Calculated properties

crystal & space group & case & functional & result \\
\hline
Sb$_{2}$OTe$_{2}$ & - & nanosheet, in-plane strain: -1.5%, biaxial & HSE06@PBE & computed VBM–CBM gap 1.4 eV \\
ScInAl$_{2}$O$_{6}$ & R3, no. 146 & (11-20)-plane biaxial strain: +2% & TPSS & computed VBM–CBM gap 3.5 eV \\
copper indium oxide (CuInO$_{2}$) & P3m1, no. 156 & - & PBEsol & density of states N(E) averaged over approximately E$_{F}$ ± 0.2 eV 0.447 states/eV per atom; average v$_{F}$ 1.883 10⁵ m/s \\
TiNiAl & Amm2, no. 38 & ε_[010] = +3%, uniaxial & LDA & mean atomic volume 13 A^3/atom \\